DFT results

Tl$_2$PdF$_6$ [Fm$\bar{3}$m, cubic], -2.25% uniaxial strain along [110], other dimensions held / DFT-HSE06 / calculated minimum direct energy gap: 2.937 eV
MgGeP2 [I-42d], +1% biaxial strain in the (100) plane / DFT-HSE06 (remark: without LO-TO splitting) / ω$_{max}$(Γ): 388 cm^-1
AuHf [P4/nmm, tetragonal], on the lattice of TaAu / DFT-HSE06 (remark: doubtful) / average v$_F$: 3.415 10⁵ m/s
Al$_2$BiLaO$_6$ [Imm2, orthorhombic], +3% uniaxial strain along [100] / SevenNet-0 (machine-learned potential) / strain energy: 7.141 meV atom⁻¹ / uniaxial stress σ (positive in tension): 6.678 GPa
CoGe2 [C2/m] / DFT-PBEsol / ΔH$_f$: -0.2 eV per atom
LaFrS$_2$ [P6$_3$/mmc, hexagonal] / DFT-HSE06 / calculated VBM–CBM gap: 3.4 eV
Ta3NbAs4 [C2] / DFT-HSE06 / calculated VBM–CBM gap: 0.0 eV
Co$_6$Ti$_4$ScLu [I4/mmm, tetragonal], at 7.5 GPa / vdW-DF / net magnetic moment μ: 0.2 Bohr magnetons per atom
Al$_2$InNAs$_2$ [Imm2, orthorhombic], -2.25% biaxial strain in the (100) plane, other dimensions held / DFT-HSE06 / calculated VBM–CBM gap: 1.0 eV
Zr8AgAuIn2 [C2/m], +3% biaxial strain in the (001) plane, other dimensions held / DFT-r2SCAN (remark: without LO-TO splitting) / ω$_{max}$(Γ): 196 cm^-1
MgHg3SeTe3 [R3m], -1.6% biaxial strain in the (0001) plane / HISS / cell volume per atom: 32 Å^3/atom
Bi$_2$LuO$_4$Cl [P4/mmm, tetragonal] / PBEsol+D3(BJ)+U / calculated VBM–CBM gap: 1.0 eV
HfZrPtS6 [P3m1] / rVV10 / hole effective mass (harmonic mean over directions): 0.857 m₀ / G$_{VRH}$: 27.89 GPa / VRH Young's modulus: 68.96 GPa / second-order elastic constant C$_{11}$: 148.7 GPa / second-order elastic constant C$_{12}$: 34.48 GPa
ZrSc$_2$Mg$_2$ [I4/mmm, tetragonal] / DFT-HSE06 (remark: without LO-TO splitting) / ω$_{max}$(Γ): 251 cm^-1
ZnCdSe2 [P4/mmm] / PET-OMat-S (machine-learned potential) (remark: without LO-TO splitting) / ω$_{max}$(Γ): 177 cm^-1
Sc2NbZn [P4/mmm] / mBEEF / D(E) averaged from about 0.2 eV below to about 0.2 eV above E$_F$: 0.806 states/eV per atom / average v$_F$: 3.205 10⁵ m/s
La2Co4Ge3As [Amm2], on the lattice of La2Co4Sb3As / DFT-PBEsol / net magnetic moment μ: 0.3 Bohr magnetons per atom
AlB$_2$N$_3$ [P6$_3$mc, hexagonal], -1% biaxial strain in the (0001) plane / PET-OMat-S (machine-learned potential) / strain energy: 3.260 meV atom⁻¹ / average of the two in-plane principal stresses (tension taken as positive): -7.109 GPa
SnHfScN [P6$_3$mc, hexagonal] / DFT-r2SCAN / ρ$_{calc}$: 8.855 g/cm3 / average nearest-neighbor distance: 2.438 Å / a: 3.270 Å / length of lattice vector c: 14.42 Å / mean distance d$_{avg}$ of the 3 nearest atoms from the Hf site: 2.262 Å
Hg$_4$CdMgTe$_6$ [P3m1, trigonal] / PET-OMat-S (machine-learned potential) / lowest optical-branch frequency at the BZ center (negative for an imaginary mode): 15.75 cm^-1
NbS2F2 [P-1], at 4 GPa / PBEsol+DMFT / calculated VBM–CBM gap: 1.9 eV
HfPt2Au [I4/mmm] / DFT-r2SCAN / D(E) averaged from about 0.4 eV below to about 0.4 eV above E$_F$: 0.278 states/eV per atom / maximum zone-centre phonon frequency ω$_{max}$ of the modelled cell: 167.0 cm^-1
TiZrGe [P4/nmm], on the lattice of TiVGe / DFT-PBEsol / phonon resistivity ρ$_{ph}$ perpendicular to c at T = 300 K: 25.05 μΩ·cm / phonon-limited electrical resistivity ρ$_c$ at 300 K: 24.81 μΩ·cm / λ: 0.389 / 300 K electron mean free path: 6.319 nm
AlGa$_3$P$_2$As$_2$ [P3m1, trigonal], +2.4% uniaxial strain along [1-100], other dimensions held / DFT-HSE06 / calculated VBM–CBM gap: 1.6 eV